First-principles data

| formula | system | theory | remark | result |
|---|---|---|---|---|
| surface reaction CH₃CH(ads) + O(ads) → CH₃C(ads) + OH(ads) on Ru(0001) | - | r2SCAN+rVV10//rev-vdW-DF2 | not checked against measurements | ΔE of reaction with adsorbates at infinite separation 0.02 eV |
| reaction Mo((CH3)3CN)(N(CH3)2)* → Mo((CH3)3CN)* + N(CH3)2* on Mo(110) | - | rev-vdW-DF2 | this method puts whole depositions too far uphill; a bond is so stretched that an adsorbate may be little more than its pieces; a ligand is bound by another atom than usual | ΔE of reaction with adsorbates at infinite separation -0.11 eV |
| reaction Rh(EtCp)(CO)* → Rh(CO)* + (EtCp)* on Rh(111) | - | r2SCAN+rVV10//rev-vdW-DF2 | this method puts whole depositions too far uphill; the slab's lower magnetic state isn't used | ΔE of reaction with adsorbates at infinite separation -0.14 eV |
| splitting of surface-bound Mo(NH₂)Br₄ into surface-bound Mo(NH)Br₄ and one hydrogen adatom on the (001) face of beta-Mo₂N terminated by molybdenum and nitrogen | - | optB88-vdW//rev-vdW-DF2 | this method puts whole depositions too far uphill | ΔE of reaction with adsorbates at infinite separation 0.06 eV |
| amorphous SiO₂ film surface with an areal OH density of 4.1/nm² | reaction [C2H2N3]* + Ru(tmm)(CO)3 → [C2H2N3]Ru(tmm)(CO)2* + CO (Ru(tmm)(CO)3 = tricarbonyl(trimethylenemethane)ruthenium) at a full inhibitor layer of 1,2,4-triazole (bound by triazole + OH* → C2H2N3* + H2O; 3.4 per nm²), less one molecule per cell,, surface cell area 1.45 nm² | ωB97M-V//r2SCAN+rVV10 | not checked against measurements; one patch of a glass that a learned potential made; the slab has a lower form | energy of the adsorbed products relative to the separated reactants 0.11 eV; reaction energy from the separated reactants to the separated products 0.33 eV |
| amorphous HfO₂ film surface with an areal OH density of 6.7/nm² | reaction O-H* + Ru(EtCp)2 → O-Ru(EtCp)* + EtCpH (Ru(EtCp)2 = bis(ethylcyclopentadienyl)ruthenium) at a full inhibitor layer of 3-hexyne (bound by hexyne + H* → C6H11*; 2.5 per nm²), surface cell area 1.19 nm² | rev-vdW-DF2//r2SCAN+rVV10 | not checked against measurements; one patch of a glass that a learned potential made | reaction energy from the separated reactants to the separated products 1.81 eV |
| Ir(CH₂CHCH₂)(CO)₃* → Ir(CH₂CCH₂)(CO)₃* + H* on Ir(211) | - | optB88-vdW//rev-vdW-DF2 | this method puts whole depositions too far uphill | ΔE of reaction with adsorbates at infinite separation -1.11 eV |
| clean Cu(110) surface | etch step HBr(g) → Br (on 2 Cu) + H (on 3 Cu) (HBr breaking its H-Br bond), 1.08 nm² supercell | RPBE//r2SCAN+rVV10 | not checked against measurements | product energy with respect to the separated reactants -1.18 eV |